Simulation summary

orthorhombic Ga2PbS2Se2 in Cccm, orthorhombic
functional: GGA-PBEsol
hole effective mass (harmonic mean over directions): 0.472 m₀
Voigt–Reuss–Hill shear modulus: 22.42 GPa
Young's modulus (Voigt–Reuss–Hill average): 56.75 GPa
Poisson's ratio ν_H in the Hill approximation: 0.266
longitudinal sound velocity v_l (polycrystalline): 3.550 km s⁻¹

trigonal ordered Ge0.2Si0.8C in P3m1, trigonal, same cell size and shape as SnSi4C5
functional: r²SCAN
calculated smallest valence-to-conduction band gap at the same k-point: 3.265 eV

rhombohedral Al3GaAs3Sb in R3m, rhombohedral
functional: PET-OMat-S (machine-learned potential)
cell volume per atom: 25 Å³ per atom

CdSn3S4 in P4/mmm
functional: HSE06
calculated bandgap: 0.0 eV

trigonal Al3CuNi2 in P-3m1, trigonal, same cell size and shape as Pd2CuAl3
functional: HSE06
remark: without LO-TO splitting
top zone-centre optical mode: 267 1/cm

NiAg2 in I4/mmm
functional: GGA-PBEsol
second-order elastic constant C44: 73.75 GPa
Poisson's ratio ν_H in the Hill approximation: 0.360
longitudinal sound velocity v_l (polycrystalline): 4.422 km s⁻¹
v_t (polycrystal): 2.070 km s⁻¹
Debye temperature from elastic constants: 284.6 K

Ca2AgAl7 in P4mm
functional: HSE06
formation energy per atom: -0.3 eV per atom

rhombohedral CoNi3Nb2 in R-3m, rhombohedral, P = 5 GPa
functional: PET-MAD-S 1.6 (machine-learned potential)
remark: without LO-TO splitting
top zone-centre optical mode: 391 1/cm

rhombohedral ordered HgSe0.4Te0.6 in R3m, rhombohedral, -0.75% strain applied along the [1-100] axis
functional: LDA
cell volume per atom: 32 Å³ per atom

orthorhombic Pt3CoSi8 in Cmmm, orthorhombic
functional: HSE06
calculated bandgap: 0.0 eV

monoclinic FeMn2CrHf2 in C2/m, monoclinic
functional: MACE-MPA-0 (machine-learned potential)
remark: without LO-TO splitting
top zone-centre optical mode: 334 1/cm

rhombohedral MoLa6O12 in R-3, rhombohedral, +0.75% biaxial strain parallel to (10-10)
functional: HSEsol
calculated bandgap: 3.7 eV